Computed values

1. AlN(0001) with 0.75 ML F (relative to top-layer Al), A = 1.00 nm² per surface cell: r²SCAN+rVV10 (remark: the polar slab has an unscreened field) highest occupied level of the slab's upper half (relative to vacuum) -8.36 eV, lowest unoccupied level of the slab's upper half (relative to vacuum) -3.70 eV
2. Ar at the Σ3 (112)[1-10] symmetric tilt grain boundary in bcc Mo, one solute atom per 0.73 nm²: DFT-PBEsol (remark: the same calculation in r2SCAN missed its lab check) segregation energy from a substitutional site in bulk Mo (negative if bound) (most stable site) -0.54 eV
3. slab model of the orthorhombic Pca21 HfO2 (101) surface (free-standing, 8 cation layers), polarized along c, with F⁻ adsorbates on the positive surface and fluorine substituted for oxygen on the negative, each at a coverage of 1 per 36 Å²: one-shot HSE06 on r²SCAN+rVV10 orbitals and geometries (remark: not checked against measurements; the bare film is only metastable) energy change from the bare film (per pair of charges put on the faces, taking up HF and giving off H2O, negative if favorable) -4.099 eV, change in ionisation energy from the bare film (from the bulk band edge, mean of both faces) 0.61 eV
4. fluorinated rutile SnO2(110) (9.3 F/nm²), ligand transfer F* + TiCl4 → Cl* + TiFCl3, which hands Cl to a top Sn atom (originally bonded to 5 O and 1 F), A = 1.29 nm² per surface cell: r²SCAN+rVV10 (remark: sensitive to the slab's thickness) Bader charge of the reacting Sn atom at the transition state 2.61 e, Bader charge of the reacting F atom at the transition state -0.75 e, Bader charge of the reacting Ti atom at the transition state 2.10 e, Bader charge of the reacting Cl atom at the transition state -0.57 e
5. complex of two neighboring Cl_Se defects, one in each Se plane, in free-standing single-layer 2H-WSe2: rev-vdW-DF2 most stable charge with Fermi level in mid gap 0.00 e
6. Zn substituting for Al at the Σ3 (111)[1-10] symmetric tilt grain boundary in CsCl-type NiAl, substituting for Al 1.8 Å from the boundary plane, one solute atom per 0.57 nm²: DFT-r2SCAN (remark: not checked against measurements) segregation energy from a substitutional site in bulk NiAl (negative if bound) 0.01 eV
7. amorphous In-Ga oxide (In:Ga = 1:1), Ga atom (bonded to 5 O; 3.25 Å from the defect) at an O vacancy (charge +2; the missing O was bonded to 3 In; nearest metals In at 2.7 Å, In at 2.7 Å, Ga at 2.8 Å, In at 2.9 Å and In at 3.2 Å): DFT-r2SCAN (remark: not checked against measurements; a learned potential made the glass; without the cell's charged background, about 0.2 eV higher per unit of positive charge; with the core hole its sign may differ) initial-state Ga 1s binding-energy shift (relative to its element's mean in the defect-free film) -0.18 eV, initial-state Ga 1s binding-energy shift (relative to the same atom without the defect) 0.23 eV
8. reaction [In(C2HO4)(H2O)5]²⁺ ⇌ [In(C2O4)(H2O)4]⁺ + H2O + H⁺ in aqueous solution, ligand, in any protonation state: oxalate: ωB97M-V/SMD//B3LYP-D4 with 12 explicit outer waters (remark: this method missed its lab check; the method's mean absolute error on like measurements is 1.6 log units) pKa at 25 °C -3.5, standard Gibbs energy of reaction at 25 °C -19.8 kJ/mol
9. aqueous conversion of [Sb(C6H4O7)(H2O)2]⁻ (roughly square pyramidal, singlet, ligand bound by 1 alcohol O and 2 carboxyl O) to [Sb(C6H5O7)(OH)]⁻ (seesaw, singlet, ligand bound by 1 alcohol O and 2 carboxyl O, protonated at carboxyl O), balanced by liquid water; ligand, in any protonation state: citrate: PBE0-D3(BJ)/SMD//B3LYP-D4 with no outer waters (remark: not checked against measurements) standard Gibbs energy change at 25 °C -9.9 kJ/mol
10. reaction ScCp2Cl* → ScCpCl* + (Cp)* on Sc/Si-terminated ScSi(010) (axes c < a < b): harmonic transition-state theory on r²SCAN+rVV10//rev-vdW-DF2 (remark: the same calculation in rev-vdW-DF2 missed its lab check on barriers; DFT didn't follow the whole path) log10 of the forward rate constant in s⁻¹ (200 °C) 9.7, log10 of the forward rate constant in s⁻¹ (300 °C) 10.3, log10 of the forward rate constant in s⁻¹ (400 °C) 10.8, log10 of the backward rate constant in s⁻¹ (300 °C, per site at unit coverages) 9.1, log10 of the reaction probability per collision from the gas (300 °C) 0.0
11. Si(100)-2×1 fully covered by F-Si-Si-F dimers, one impact of a neutral 75 eV Ar atom, normal incidence aimed 1.31 Å from one Si and 0.63 Å from another, these lying 2.5 Å and 3.9 Å below the top respectively, slab at 0 K, host's highest atom as depth zero with negative values above it: r²SCAN molecular dynamics (remark: one trajectory, not a mean) gain in potential energy (at 0.7 fs) -0.02 eV, gain in potential energy (at 4.1 fs) 0.07 eV, gain in potential energy (at 7.5 fs) 0.49 eV, gain in potential energy (at 11 fs) 1.34 eV, gain in potential energy (at 14.4 fs) 1.66 eV, gain in potential energy (at 17.9 fs) 1.35 eV
12. an adatom of Zr on free-standing monolayer h-BN: DFT-HSE06 (remark: such sites, shapes and spins missed their lab check) net spin moment (charge +2) 2 μB, distance from the Zr atom to its nearest neighbour, N (charge +2) 2.35 Å, Bader charge of the Zr atom (charge +2) 1.54 e, net spin moment (charge +1) 3 μB, distance from the Zr atom to its nearest neighbour, N (charge +1) 2.46 Å, Bader charge of the Zr atom (charge +1) 0.99 e
13. bare (010) face of beta-Ga2O3, surface Ga atom (bonded to 3 O, and to N of the adsorbate; 0.1 Å below the adsorbate-free surface's top heavy atom) beside intact adsorbed aniline, areal coverage of 0.73 per square nanometer: r²SCAN ΔSCF on r²SCAN+rVV10 geometries (remark: its lab check passed, but had no case like this; the surface is metastable, as it has a lower form; its calibration, in a metal, may not carry over) core-level Ga 2p3/2 binding energy (from the vacuum level of the adsorbate-free surface, calibrated to one measured line) 1122.97 eV
14. In-Ga-Zn oxide (amorphous, 1:4:1 metal atomic ratio), Ga atom (bonded to 5 O; 2.89 Å from the defect) at interstitial H (charge +1; as a hydroxyl; nearest metals Zn at 2.4 Å, Ga at 2.6 Å, In at 2.7 Å, Ga at 2.9 Å and Ga at 3.3 Å): DFT-r2SCAN (remark: such values missed their lab check; a learned potential made the glass) quadrupole coupling C_Q of ⁷¹Ga 16.5 MHz, field-gradient asymmetry η 0.14
15. Ir interstitial in a-GeSe, Fermi level at the middle of the band gap: DD-PBE0 on r²SCAN geometries (remark: not checked against measurements; a learned potential made the glass) most stable charge state 1 e
16. α-Al2O3 (R-3c), Cl on O's site next to Ge on Al's site, charge +1, spin 1/2, about C1 symmetry, nucleus: O with 3 Al at 1.85 to 2.01 Å and 1 Ge at 2.18 Å, 2.18 Å from the atom with the most spin: PBEsol on HSE06 geometries (remark: this charge is never the stable one) isotropic ¹⁷O hyperfine coupling a -45.1 MHz, axial ¹⁷O hyperfine coupling b (A∥ = a + 2b) -11.8 MHz, net spin on the atom (in its Voronoi cell) 0.075 electrons
17. the reaction cyclo[C(O)CH2CH2CHCHCH2CH2CH]* + O* → cyclo[C(O)CH2CH2CCHCH2CH2CH]* + OH* on Pt(111): rev-vdW-DF2 (remark: not checked against measurements) reaction energy (each species adsorbed separately) -0.01 eV
18. CH3I adsorbed on Al-terminated D023-ZrAl3(110): detailed balance with unit sticking on rev-vdW-DF2 (remark: this method missed its lab check on binding energies) log10 of the desorption rate constant in s⁻¹ (200 °C) 10.0, log10 of the desorption rate constant in s⁻¹ (300 °C) 10.8, log10 of the desorption rate constant in s⁻¹ (400 °C) 11.3
19. gas-phase dissociative ionization e⁻ + Te(NH2)(OtBu) → Te(OtBu)⁺ + NH2 + 2 e⁻: ωB97M-V//ωB97X-D3(BJ) (remark: not checked against measurements) thermochemical threshold energy at 0 K 10.35 eV
20. gaseous NiFCl, name: chlorofluoronickel: G0W0@ωB97X-D3(BJ)//ωB97X-D3(BJ) (remark: not checked against measurements) binding energy of occupied level 1 (counted from the highest, with levels of like energy grouped) 12.3 eV, binding energy of occupied level 2 (counted from the highest, with levels of like energy grouped) 12.3 eV, binding energy of occupied level 3 (counted from the highest, with levels of like energy grouped) 12.4 eV, binding energy of occupied level 4 (counted from the highest, with levels of like energy grouped) 13.0 eV, binding energy of occupied level 5 (counted from the highest, with levels of like energy grouped) 13.5 eV, binding energy of occupied level 6 (counted from the highest, with levels of like energy grouped) 13.9 eV
21. CuCl(110), reaction Cu(NMe3)2* + Cl* → Cu vacancy + CuCl(NMe3)2(g) at a top Cu atom (originally bonded to 3 Cl), A = 1.60 nm² per surface cell: HSE06-D3(BJ)//r²SCAN+rVV10 (remark: not checked against measurements; the whole slab distorted, so it may not be the real surface) desorption energy of the etch product 2.36 eV
22. gaseous CoBr3, name: cobalt tribromide: binary-encounter-Bethe (BEB) theory on G0W0 levels//ωB97X-D3(BJ) (remark: not checked against measurements) total electron-impact ionization cross section at 12 eV 0.570 Å², total electron-impact ionization cross section at 15 eV 3.12 Å², total electron-impact ionization cross section at 20 eV 6.84 Å², total electron-impact ionization cross section at 30 eV 11.4 Å², total electron-impact ionization cross section at 50 eV 14.8 Å², total electron-impact ionization cross section at 70 eV 15.3 Å²
23. reaction Ir(CH2CHCHCH2)(Cp)* + H* → Ir(CH2CHCHCH2)* + CpH* on Ir(211) precovered with 5.5 H per nm², lateral cell area: 1.82 nm²: harmonic transition-state theory on rev-vdW-DF2 (remark: this method missed its lab check on clean surfaces' barriers; the barrier may be far too high, as the path may not begin at the reactant's lowest pose; the barrier may be too low, as DFT didn't follow the whole path; a lower path may have been missed; DFT didn't follow the whole path; the saddle is mainly another motion than the bond's breaking; may be too fast, as any rise to the separated fragments isn't counted) log10 of the forward rate constant in s⁻¹ (200 °C, per site at unit coverages) -12.2, log10 of the forward rate constant in s⁻¹ (300 °C, per site at unit coverages) -7.9, log10 of the forward rate constant in s⁻¹ (400 °C, per site at unit coverages) -4.9
24. anatase TiO2 (I41/amd), Cu on Ti's site, net spin 2 μB at charge -1 and 1 μB at charge -2: DFT-r2SCAN (remark: the carrier changes its orbital on the way; such barriers missed their lab check, and real ones can be far lower) Marcus capture barrier (electron capture at charge -1) 0.02 eV
25. orthorhombic ZrSi2 (zirconium disilicide) (Cmcm), N–vacancy complex (N_i–Vac_Zr): DFT-r2SCAN (remark: not checked against measurements) formation energy relative to that of N's most stable site (extreme Zr-rich limit, where a native defect costs no energy) 2.54 eV, formation energy relative to that of N's most stable site (extreme Si-rich limit, where a native defect costs no energy) 0.00 eV, formation energy relative to that of N's most stable site (chemical potentials midway between their two extremes) 0.19 eV
26. V2AlC (P63/mmc), N trapped at a vacancy of C, N next to 6 V, including the vacancy's formation, N taken from N2 gas, removed C referred to the pure element: PBEsol on rescaled r²SCAN geometries (remark: not checked against measurements) solution energy (without zero-point energy) -1.45 eV, solution energy (with zero-point energy from r2SCAN) -1.42 eV
27. defect complex of Ti_In and H near the interface of amorphous HfO2 on amorphous In2O3, a-In2O3 side of interface 1, d = 3.0 Å: DFT-HSE06 (remark: one site in one model; its depth differs with its charge; not checked against measurements) binding energy (positive if bound) relative to a free H atom (Fermi level at the VBM of amorphous In2O3) 5.45 eV, binding energy (positive if bound) relative to a free H atom (Fermi level at mid-gap of amorphous In2O3) 4.43 eV
28. monoclinic zirconium oxide (P21/c), C–H complex (C_O–H_i), +3 charge state, on the oxygen site with 3 zirconium neighbors between 2.05 and 2.16 Å: DFT-r2SCAN Bader charge of O (one atom 2.0 Å from the defect's centre) -1.22 e, Bader charge of O (one atom 2.2 Å from the defect's centre) -1.25 e, Bader charge of Zr (one atom 2.3 Å from the defect's centre) 2.53 e, Bader charge of O (one atom 2.5 Å from the defect's centre) -1.36 e, Bader charge of O (one atom 2.6 Å from the defect's centre) -1.35 e, Bader charge of O (one atom 2.7 Å from the defect's centre) -1.32 e
29. transition state of the gas-phase silylation Mo(CH2CHCH2)Cp(CO)2 + SiH2Cl2 → Mo(SiHCl2)Cp(CO)2 + CH3CHCH2, on the singlet surface: ωB97X-D3(BJ) magnitude of the imaginary frequency 428 cm-1, Mo-H distance (additional bond between the two reactants) 1.70 Å, Mo-H Mayer bond order (additional bond between the two reactants) 0.43, C-Si distance (additional bond between the two reactants) 2.60 Å, C-Si Mayer bond order (additional bond between the two reactants) 0.13, total Hirshfeld charge on the first reactant's atoms 0.18 e
30. amorphous SiO2 with 4.1 OH per nm², etch step (*O)2SiF2 + HCl(g) + NH3(g) → (*O)SiClF2 + *OH + NH3(g) (HCl breaking the Si-O back bond, with NH3 as the proton's relay; once the site has reacted with 1 HF), at the Si that starts bonded to F at 1.57, F at 1.58, O at 1.60 and O at 1.61 Å, whose 1.61 Å bond breaks, 1.45 nm² cell: r²SCAN+rVV10 (remark: not checked against measurements; one patch of a glass that a learned potential made; one site of one small amorphous model; the product is barely a minimum; the surface is metastable, as it has a lower form) reaction energy (from the separated reactants to the adsorbed products, before desorption) -0.71 eV, desorption energy of the gaseous product 0.61 eV
31. amorphous SiO2 between TaN(001) electrodes with 4.0 more O per nm², O atom (bonded to 1 Si at 1.66 Å and 1 Ta at 1.92 Å with an angle of 141°; 2.7 Å from the defect's centre; 2.2 Å into the amorphous SiO2 from the electrode's outer plane) at interstitial N (2.0 Å into the amorphous SiO2 from the electrode's outer plane) in a stack: r²SCAN ΔSCF (remark: atoms' shifts narrowly missed their lab check; one small model of the interface; atoms move off their sites; the shift's zero is unsure by a few tenths of an eV) core-level O 1s binding-energy shift (relative to the mean line 3 to 5.5 Å from the metal in the amorphous SiO2 without the defect) -1.91 eV
32. cubic Co (cobalt metal) (Fm-3m), atomic oxygen adsorbed on the (111) surface, surface: vicinal (332) (unreconstructed), step: B (close-packed, triangular microfacet), terrace width: 11.3 Å, coverage: 1 O/7.3 Å of step, site: mid-terrace fcc hollow, coordination: 3 Co_terrace: DFT-PBEsol magnetic moment of O 0.1 μB